| Formula | Case | Theory | Remark | Vacuum-level shift upon adsorption (vs. the adsorbate-free surface) [eV] |
|---|---|---|---|---|
| CH₃-terminated amorphous SiO₂ (4.1 Si-CH₃ nm⁻²) | intact adsorbed Zr(NEtMe)4, surface coverage 0.69 nm⁻² | r2SCAN on r2SCAN+rVV10 geometries | one small patch, and a learned potential made the glass | 0.10 |
| hydroxylated α-Al₂O₃(0001) surface with 15.3 bridging OH groups per nm² | adsorbed product of the step O-H* + SiH(NMe2)3 → O-SiH(NMe2)2* + HNMe2, surface coverage 0.73 nm⁻² | r2SCAN on r2SCAN+rVV10 geometries | the product may have lower forms | 0.00 |
| hydroxylated m-HfO₂(1̄11) slab with 2.3 singly coordinated and 2.3 bridge-bonded OH groups per nm² of surface | intact adsorbed SiH(NMe2)3, surface coverage 0.76 nm⁻² | r2SCAN on r2SCAN+rVV10 geometries | - | -0.66 |
| bare Si(100) p(2×2) surface with tilted dimers | reacted H2O2 (split into 2 × OH (on Si)), surface coverage 0.85 nm⁻² | r2SCAN on r2SCAN+rVV10 geometries | other products may be lower | -0.21 |